DFT results

Q: What does r2SCAN give for K2NaGaH6 in No. 225?
A: The atomic volume is 13.1 Å³/atom.

Task: estimate the r2SCAN result for CaLa2ThAs4 in P4/mmm.
Answer: atomic volume 28.5 Å³/atom